C22H24CuN6O10 (P-1, #2); HSE06 hybrid DFT; calculated smallest valence-to-conduction band separation at the same k-point: 4.12 eV
Rb2K3US6 (C2/m, #12); HSE06 hybrid DFT; calculated smallest valence-to-conduction band separation at the same k-point: 0.32 eV
AlCrUO6 (P-31c, #163); HSE06 hybrid DFT; calculated smallest valence-to-conduction band separation at the same k-point: 2.64 eV; calculated energy gap including spin-orbit interaction: 2.48 eV
LiPa2UO8 (F222, #22); HSE06 hybrid DFT; calculated smallest valence-to-conduction band separation at the same k-point: 3.12 eV
BiScF6 (R-3); HSE06 hybrid DFT; calculated smallest valence-to-conduction band separation at the same k-point: 6.89 eV; calculated energy gap including spin-orbit interaction: 5.65 eV; calculated minimum direct band gap with spin-orbit coupling: 5.72 eV
RbB3O5 (P212121); r2SCAN meta-GGA; calculated smallest valence-to-conduction band separation at the same k-point: 6.24 eV
K2RuBr6 (C2/m, #12); r²SCAN+rVV10; calculated smallest valence-to-conduction band separation at the same k-point: 0.38 eV
La2SeS2 (Immm, #71); HSE06 hybrid DFT; calculated smallest valence-to-conduction band separation at the same k-point: 3.06 eV; calculated energy gap including spin-orbit interaction: 2.99 eV
Mg2PdO4 (Cmmm, #65); GW (G0W0@r²SCAN); calculated smallest valence-to-conduction band separation at the same k-point: 3.80 eV; Z(VBM): 0.74; CBM quasiparticle weight Z: 0.77; calculated energy gap including spin-orbit interaction: 3.79 eV; calculated minimum direct band gap with spin-orbit coupling: 3.79 eV
Ba3Ti2O7 (Fmm2, #42); HSE06 hybrid DFT; calculated smallest valence-to-conduction band separation at the same k-point: 4.04 eV; calculated energy gap including spin-orbit interaction: 3.88 eV
TbCmV2O8 (I-4m2, #119); HSE06 hybrid DFT (remark: 4f levels left out); calculated smallest valence-to-conduction band separation at the same k-point: 4.04 eV; calculated energy gap including spin-orbit interaction: 3.40 eV
KRhBeH6 (P312); HSE06 hybrid DFT; calculated smallest valence-to-conduction band separation at the same k-point: 3.92 eV; calculated energy gap including spin-orbit interaction: 2.65 eV
SrBi2IrO6 (P2_1/c, #14); HSE06 hybrid DFT; calculated smallest valence-to-conduction band separation at the same k-point: 1.39 eV
In3UI2Cl6 (C2/m, #12); HSE06 hybrid DFT; calculated smallest valence-to-conduction band separation at the same k-point: 0.63 eV
bismuth oxide (P2_1/c, #14); HSE06 hybrid DFT; calculated smallest valence-to-conduction band separation at the same k-point: 3.41 eV; calculated energy gap including spin-orbit interaction: 3.11 eV; calculated minimum direct band gap with spin-orbit coupling: 3.15 eV [measured: Bi2O3 (phase not stated): band gap = 2.8 eV (n-type); Bi2O3 (β, tetragonal, P-421c): band gap = 2.58 eV]
VP4O12 (C2/c); HSE06 hybrid DFT; calculated smallest valence-to-conduction band separation at the same k-point: 2.90 eV
Ca2RhH5 (I4mm, #107); HSE06 hybrid DFT; calculated smallest valence-to-conduction band separation at the same k-point: 1.45 eV; calculated energy gap including spin-orbit interaction: 1.45 eV
K5NaO2Se (P4/mmm); r²SCAN+rVV10; calculated smallest valence-to-conduction band separation at the same k-point: 1.04 eV
Cd2URuO8 (Cmmm, #65); HSE06 hybrid DFT; calculated smallest valence-to-conduction band separation at the same k-point: 1.14 eV; calculated energy gap including spin-orbit interaction: 0.99 eV; calculated minimum direct band gap with spin-orbit coupling: 1.15 eV
CeCd3As3 (Cmcm); r²SCAN+rVV10; calculated smallest valence-to-conduction band separation at the same k-point: 0.86 eV
Rb5Zr2F13 (C2/m, #12); HSE06 hybrid DFT; calculated smallest valence-to-conduction band separation at the same k-point: 8.49 eV; calculated energy gap including spin-orbit interaction: 8.44 eV
RbK2AlAs2 (Ibam, #72); HSE06 hybrid DFT; calculated smallest valence-to-conduction band separation at the same k-point: 1.11 eV; calculated energy gap including spin-orbit interaction: 1.11 eV
RhPSe (P2_13, #198); r2SCAN meta-GGA; calculated smallest valence-to-conduction band separation at the same k-point: 1.67 eV
ordered Cd0.75Zn0.25Cl2 (R-3m, #166); HSE06 hybrid DFT; calculated smallest valence-to-conduction band separation at the same k-point: 5.05 eV; calculated energy gap including spin-orbit interaction: 5.03 eV
RbMnScS3 (Cmcm, #63); HSE06 hybrid DFT; calculated smallest valence-to-conduction band separation at the same k-point: 2.82 eV
C15H15MnN4O5 (P-1, #2); HSE06 hybrid DFT; calculated smallest valence-to-conduction band separation at the same k-point: 4.70 eV; calculated energy gap including spin-orbit interaction: 4.67 eV
Sr2Pb2DyCu3O8 (P4/mmm); r²SCAN+U (remark: 4f levels left out); calculated smallest valence-to-conduction band separation at the same k-point: 1.07 eV; calculated energy gap including spin-orbit interaction: 0.96 eV
CaGeSeO6 (P312); HSE06 hybrid DFT; calculated smallest valence-to-conduction band separation at the same k-point: 5.08 eV; calculated energy gap including spin-orbit interaction: 4.87 eV
TlCaCuCl4 (P2_1/m, #11); r²SCAN+rVV10; calculated smallest valence-to-conduction band separation at the same k-point: 2.81 eV; calculated energy gap including spin-orbit interaction: 2.32 eV
LiBaDyTe3 (Cmcm, #63); HSE06 hybrid DFT (remark: 4f levels left out); calculated smallest valence-to-conduction band separation at the same k-point: 1.72 eV; calculated energy gap including spin-orbit interaction: 1.25 eV; calculated minimum direct band gap with spin-orbit coupling: 1.58 eV
Na2Li2P2S6 (C2/m, #12); HSE06 hybrid DFT; calculated smallest valence-to-conduction band separation at the same k-point: 4.07 eV; calculated energy gap including spin-orbit interaction: 3.68 eV
In2HfI2Br4 (C2/m, #12); HSE06 hybrid DFT; calculated smallest valence-to-conduction band separation at the same k-point: 3.14 eV; calculated energy gap including spin-orbit interaction: 2.82 eV; calculated minimum direct band gap with spin-orbit coupling: 3.07 eV